{"compound": "initially bare Rh(100), after adsorbing 20.9 Cl per nm²", "system": "1.15 nm² cell", "method": "RPBE//r2SCAN+rVV10", "remark": "a rebuilt layer, which a real surface needn't reach; r2SCAN+rVV10 missed its lab check on level shifts; r2SCAN+rVV10's magnetism here may be an artefact", "work function (WF) [eV]": 6.79, "change in work function from the unmodified surface [eV]": 1.87}
{"compound": "I-covered Au(100) at a coverage of 11.9 I atoms/nm², starting from the clean surface", "system": "periodic surface cell, 1.34 nm² in area", "method": "r2SCAN+rVV10", "remark": "a lower structure may exist; a rebuilt layer, which a real surface needn't reach; this method missed its lab check on level shifts", "work function (WF) [eV]": 5.54, "change in work function from the unmodified surface [eV]": 0.41}
{"compound": "RhSi (rhodium silicide)", "space_group": "Pnma", "system": "free-standing (010) nanofilm (thickness 0.46 nm), thickness of 3 atomic planes", "method": "RPBE on rescaled r2SCAN geometries", "remark": "this method missed its lab check on elements' work functions", "WF [eV]": 4.72}
{"compound": "H-covered Co(0001) at a coverage of 1.6 H atoms/nm², starting from the clean surface", "system": "periodic surface cell, 0.63 nm² in area", "method": "rev-vdW-DF2//r2SCAN+rVV10", "remark": "r2SCAN+rVV10 missed its lab check on level shifts", "work function (WF) [eV]": 5.23, "change in work function from the unmodified surface [eV]": -0.01}
{"compound": "IrAl", "space_group": "Pm3̄m", "system": "free-standing wire, 2 nm across and running along [111],, 122-atom Al₆₁Ir₆₁ repeat unit", "method": "PBEsol on rescaled r2SCAN geometries", "remark": "this method missed its lab check on elements' work functions", "WF [eV]": 5.00}
{"compound": "initially bare Ru(10-10), after adsorbing 1.1 F per nm²", "system": "0.92 nm² cell", "method": "r2SCAN+rVV10", "remark": "r2SCAN+rVV10's magnetism here may be an artefact; this method missed its lab check on level shifts", "work function (WF) [eV]": 5.16, "change in work function from the unmodified surface [eV]": 0.30}
{"compound": "TaN (tantalum nitride)", "space_group": "P6̄m2", "system": "free-standing (0001) nanofilm (thickness 0.72 nm), 5 atomic layers, Ta-terminated on both sides, ordered H adlayer of 6.7 atoms/nm² on the top surface", "method": "r²SCAN", "remark": "this method missed its lab check on elements' work functions; magnetic here, unlike the bulk, perhaps spuriously; not relaxed again in its lowest spin state", "(Φ_top + Φ_bottom)/2 [eV]": 5.02}
{"compound": "CHC adlayer on the Al-terminated Ni₂Al₃ (101̄1) facet", "system": "slab area 1.21 × 10⁻¹⁴ cm² per cell", "method": "rev-vdW-DF2", "work function Φ at 4.1 nm⁻² [eV]": 4.17, "mean Bader charge per adsorbate at 4.1 per nm² [e]": -2.34, "work function Φ at 5.8 nm⁻² [eV]": 3.98, "mean Bader charge per adsorbate at 5.8 per nm² [e]": -1.95, "work function Φ at 6.6 nm⁻² [eV]": 3.89, "mean Bader charge per adsorbate at 6.6 per nm² [e]": -1.82}
{"compound": "Pt₂Si (diplatinum silicide)", "space_group": "I4/mmm", "system": "free-standing (112) nanofilm (thickness 0.2 nm), number of atomic layers N = 1", "method": "PBEsol on rescaled r2SCAN geometries", "remark": "this method missed its lab check on elements' work functions", "WF [eV]": 5.75}
{"compound": "ScAl", "space_group": "Pm3̄m", "system": "free-standing (110) nanofilm (thickness 0.24 nm), number of atomic layers N = 1", "method": "r²SCAN", "remark": "this method missed its lab check on elements' work functions; the relaxation wasn't fully converged; magnetic here, unlike the bulk, perhaps spuriously", "WF [eV]": 4.23}
{"compound": "I-covered W(110) at a coverage of 3.5 I atoms/nm², starting from the clean surface", "system": "periodic surface cell, 0.85 nm² in area", "method": "rev-vdW-DF2//r2SCAN+rVV10", "remark": "r2SCAN+rVV10 missed its lab check on level shifts", "work function (WF) [eV]": 4.18, "change in work function from the unmodified surface [eV]": -0.82}
{"compound": "adlayer of Cp on Al/Cu-terminated θ-CuAl2(101)", "system": "slab area 1.88 × 10⁻¹⁴ cm² per cell", "method": "rev-vdW-DF2", "work function Φ at 0.5 nm⁻² [eV]": 4.41, "mean Bader charge per adsorbate at 0.5 per nm² [e]": -0.62, "work function Φ at 1.1 nm⁻² [eV]": 4.29, "mean Bader charge per adsorbate at 1.1 per nm² [e]": -0.62, "work function Φ at 1.6 nm⁻² [eV]": 4.20, "mean Bader charge per adsorbate at 1.6 per nm² [e]": -0.63}
{"compound": "Mo", "space_group": "Im-3m", "system": "free-standing 1.18 nm thick (111) film, 13 atomic layers, with 5.8 N atoms/nm² adsorbed in an ordered layer on the top face", "method": "r²SCAN", "remark": "this method missed its lab check on elements' work functions", "(Φ_top + Φ_bottom)/2 [eV]": 3.98}
{"compound": "F-covered Pd(111) at a coverage of 5.1 F atoms/nm², starting from the clean surface", "system": "periodic surface cell, 0.79 nm² in area", "method": "rev-vdW-DF2//r2SCAN+rVV10", "remark": "its electronic state is in doubt; r2SCAN+rVV10 missed its lab check on level shifts; r2SCAN+rVV10's magnetism here may be an artefact", "work function (WF) [eV]": 6.66, "change in work function from the unmodified surface [eV]": 1.16}
{"compound": "Ru₂Al₃", "space_group": "I4/mmm", "system": "free-standing (001) nanofilm (thickness 1.43 nm), 10 atomic planes, both surfaces ending in Al 1.26 Å above the adjacent Ru plane as cut", "method": "r²SCAN", "remark": "this method missed its lab check on elements' work functions", "WF [eV]": 3.30}
{"compound": "C54-type TiSi₂(001), clean and reconstructed, after F adsorption at 23.0 nm⁻²", "system": "periodic surface cell, 1.57 nm² in area", "method": "rev-vdW-DF2//r2SCAN+rVV10", "remark": "a rebuilt layer, which a real surface needn't reach; r2SCAN+rVV10's magnetism here may be an artefact", "work function (WF) [eV]": 5.78, "change in work function from the unmodified surface [eV]": 1.19}
{"compound": "Al₃Hf", "space_group": "I4/mmm", "system": "free-standing wire, 1.49 nm across and running along [100],, D0_22, 40-atom repeat unit (Al₃₀Hf₁₀)", "method": "r²SCAN", "remark": "this method missed its lab check on elements' work functions; partly reconstructed from the ideal cut; magnetic here, unlike the bulk, perhaps spuriously", "WF [eV]": 3.90}
{"compound": "Ni₂Si (dinickel silicide)", "space_group": "Pnma", "system": "free-standing wire, 0.64 nm across and running along [100],, 15-atom Ni₁₀Si₅ repeat unit", "method": "r²SCAN", "remark": "this method missed its lab check on elements' work functions; partly reconstructed from the ideal cut; magnetic here, unlike the bulk, perhaps spuriously", "WF [eV]": 4.71}
{"compound": "PdSi (palladium monosilicide)", "space_group": "Pnma", "system": "free-standing wire, 0.45 nm across and running along [100],, 6-atom Pd₃Si₃ repeat unit", "method": "r²SCAN", "remark": "this method missed its lab check on elements' work functions; partly reconstructed from the ideal cut; counted from a Fermi level inside its gap", "WF [eV]": 4.36}
{"compound": "Ta₂N (ditantalum nitride)", "space_group": "P3̄m1", "system": "free-standing (011̄1) nanofilm (thickness 1.17 nm), 15 atomic planes, both surfaces ending in Ta 0.18 Å above the adjacent N plane as cut", "method": "r²SCAN", "remark": "this method missed its lab check on elements' work functions", "WF [eV]": 3.71}
{"compound": "TiAl", "space_group": "P4/mmm", "system": "free-standing 1.39 nm thick (111) film, indices of the four-atom cell, 6 atomic layers", "method": "r²SCAN", "remark": "this method missed its lab check on elements' work functions; magnetic here, unlike the bulk, perhaps spuriously", "WF [eV]": 4.36}
{"compound": "Mo2N", "space_group": "I41/amd", "system": "free-standing 0.21 nm thick (100) film, 1 atomic layer", "method": "r²SCAN", "remark": "this method missed its lab check on elements' work functions; magnetic here, unlike the bulk, perhaps spuriously", "WF [eV]": 4.70}
{"compound": "PtAl", "space_group": "P2₁3", "system": "free-standing (100) nanofilm (thickness 0.73 nm), film of 6 atomic layers, two mixed Al/Pt surfaces cut 0.92 Å above the underlying Al/Pt layer, top surface covered with an ordered nitrogen adlayer of 4.2 atoms nm⁻²", "method": "r²SCAN", "remark": "this method missed its lab check on elements' work functions; the adsorbed layer is unstable against desorbing as molecules", "(Φ_top + Φ_bottom)/2 [eV]": 5.00}
{"compound": "HfSi₂ (hafnium disilicide)", "space_group": "Cmcm", "system": "free-standing wire, 0.82 nm across and running along [100],, 12-atom Hf₄Si₈ repeat unit", "method": "RPBE on rescaled r2SCAN geometries", "remark": "this method missed its lab check on elements' work functions; partly reconstructed from the ideal cut", "WF [eV]": 4.05}